DFT results

Formula & System & Functional & Remark & Result \\
\hline
a 5-atom Fe cluster on hydroxylated monoclinic HfO2(-111), with 2.3 terminal OH and 2.3 bridging OH per nm² & unreacted with the surface & r2SCAN+rVV10 & this method missed its lab check; rests on an intact structure that is metastable against reacting with the surface; the flat form isn't level & energy change on going from the flat-lying to the heaped or upright form -0.92 eV \\
Al(C$_2$H$_5$)F$_2$ adsorbate on NiAl(100), Al-terminated & - & detailed balance with unit sticking on optB88-vdW//rev-vdW-DF2 & the same calculation in rev-vdW-DF2 missed its lab check on binding energies & log10 of the rate constant for desorption in s⁻¹ at 200 °C -9.7; log10 of the rate constant for desorption in s⁻¹ at 300 °C -4.9; log10 of the rate constant for desorption in s⁻¹ at 400 °C -1.6 \\
amorphous Ga2O3 & Ga atom (bonded to 4 O; 2.76 Å from the defect) at an O vacancy (charge 0; the missing O was bonded to 3 Ga; nearest metals Ga at 1.4 Å, Ga at 1.8 Å, Ga at 2.2 Å, Ga at 2.8 Å and Ga at 3.0 Å) & LAK on r2SCAN geometries & such values missed their lab check; a learned potential made the glass & ⁷¹Ga NMR quadrupolar coupling parameter C_Q 13.5 MHz \\
4H-SiC (P63mc) with Tl on 1.56% of the Si sites (7.6×10²⁰ cm⁻³) & periodic array of neutral dopants, site beside 4 C (hexagonal), at the undoped r2SCAN lattice, site symmetry 3m, no spin-orbit coupling & TASK on r2SCAN geometries & not checked against measurements; another form is close in energy, and other methods may prefer it; its carriers are neither clearly free nor bound & E$_C$(doped) − E$_C$(undoped) with the host cores aligned 0.068 eV; remaining spectral weight at the bottom of the conduction band 97 %; Tl share of the CB edge 0.9 %; spin splitting at the bottom of the conduction band (E$_{minority}$ − E$_{majority}$) 0.005 eV \\
interstitial H at the interfaces of Si$_3$N$_4$ on both polar surfaces of GaN & 3.7 Å into the GaN from interface 1, the Ga face, (0001), of GaN against Si3N4, bonded to 1 N at charge +1, bonded to 2 Ga at charge -1, Fermi level at the VBM of GaN, against H2 molecules & HISS & one site in one model; not checked against measurements & formation energy of the defect with charge q = +1 -1.20 eV \\
amorphous In-Zn oxide (In:Zn = 1:5) & O atom (neighbours Zn at 1.96 Å (which has 4 O), Zn at 1.98 Å (4 O), Zn at 2.13 Å (4 O), In at 2.17 Å (5 O); 2.84 Å from the defect) at an O vacancy (charge 0; the missing O was bonded to 4 Zn; nearest metals Zn at 1.7 Å, Zn at 1.9 Å, Zn at 2.1 Å, Zn at 2.8 Å and Zn at 2.9 Å) & LAK with a full core hole on r2SCAN geometries & such values missed their lab check; a learned potential made the glass; it may ionize in a larger cell & O K-edge absorption onset shift relative to the same atom without the defect 0.22 eV; defect-induced shift of the same atom's O K-edge absorption centroid 0.02 eV \\
silver at a Σ7 (321)[$\bar{1}$11] symmetrical tilt grain boundary in face-centered cubic iridium & substitutional (Ir replaced), solute loading 1.21 atoms per nm² & r²SCAN & - & shortest Ag-Ir contact 2.63 Å; q$_{Bader}$(Ag solute) 0.19 e; dilation normal to the GB plane relative to the clean GB 0.03 Å \\
amorphous indium zinc oxide (In:Zn = 5:1 in atomic ratio) with interstitial fluorine & site average & HSE06 (relaxed in HSE06) & a learned potential made the glass; not checked against measurements; a lower hop is often missed; one hop doesn't show how mobile it is & lowest energy barrier for one F jump between sites at charge state -1 0.98 eV \\
AlN(10-10), with one OH on each top Al and one H on each top N & band of the Hf-Cl stretch of Cl bonded to Hf (2 modes per cell) at the reacting site after the step O-H* + HfCl4 → O-HfCl3* + HCl, 0.9 nm² cell & PBEsol & the product may have lower forms & average length of the bonds undergoing the stretching vibration 2.368 Å \\
one Si atom on free-standing graphene with a six-atom hole (one ring) whose 6 rim atoms each carry one F & - & HSE06-D3(BJ) on r2SCAN+rVV10 geometries & r2SCAN+rVV10 missed the one such barrier measured; a trap on the path costs more to leave; leaving the opening costs more; partly strain, at r2SCAN+rVV10's lattice constant & through-sheet diffusion barrier measured from the landing position 0.70 eV \\
amorphous ZnSnO3 & reaction Zn-O + H2 → Zn-H + H-O of one molecule with one Zn-O bond, at one 2 Å bond picked for a low transition state, with the attacked Zn bonded to 4 O, and the leaving O to 1 Zn and 2 Sn at angles of 102° and 117° to the bond & r2SCAN on r2SCAN+rVV10 geometries & the same calculation in r2SCAN+rVV10 missed its lab check on reaction energies; a learned potential made the glass; other bonds change too; the search is unsure in glasses with a metal; reducing the cations instead may be far more favourable & ΔE$_r$ with respect to the isolated gas molecule and the empty glass host (exothermic if < 0) 0.68 eV \\
the gas-phase dissociative ionization e⁻ + Fe(CO)4(PMe3) → Fe(CO)4⁺ + PMe3 + 2 e⁻ & - & PBE0-D3(BJ)//ωB97X-D3(BJ) & not checked against measurements; the double hybrid and the other functionals disagree; a ground state's spin is unsure & 0 K thermochemical limit for the reaction 9.38 eV \\
coherent epitaxial Si$_{0.5}$Ge$_{0.5}$ film on Si(001) & Si atom (bonded to 3 Si at 2.35 to 2.49 Å; 2.1 Å from the defect's centre; 0.6 Å into the Si from the interface) at a Si vacancy (charge 0; 2.0 Å into the Si from the interface) in a stack & HSE06 & one small model of the interface & q$_{IAO}$(Si) in the ground state -0.03 e \\
the reaction MoO2Cl2* → MoOCl2* + O* on Si-terminated tetragonal MoSi2(112) precovered with 4.0 N(CH3)2 per nm² & 1.24 nm² cell & harmonic transition-state theory on RPBE//rev-vdW-DF2 & the surface itself rearranges; any barrier to entering the layer is left out; may be too fast, as any rise to the separated fragments isn't counted & log10 of the unblocked reaction probability per gas-surface encounter at 300 °C (no blocking by the layer) -8.3 \\
interstitial H near the interface of SiO2 on Si0.5Ge0.5(001) strained to Si & 4.0 Å into the Si0.5Ge0.5 from interface 2, bonded to 2 Si at charge +1, bonded to 1 Si at charge -1, Fermi level at the VBM of Si0.5Ge0.5, against H2 molecules & HISS & one site in one model; its depth differs with its charge; not checked against measurements & formation energy of the defect with charge q = +1 0.92 eV \\
H-terminated Si(111) (one H per surface Si atom) & etch step (*Si)GeBr3 + HBr(g) → *SiH + GeBr4(g) (HBr breaking the last Ge-Si back bond), 1.15 nm² surface cell & RPBE//r2SCAN+rVV10 & r2SCAN+rVV10 missed its lab check on barriers & reaction barrier measured from the adsorbed initial state 1.87 eV; saddle-point energy relative to the separated-reactant asymptote 1.93 eV; activation energy E$_a$ of the reverse reaction from an intermediate 2.31 eV; overall activation barrier including desorption (largest uphill energy difference from any state to a later one) 1.93 eV \\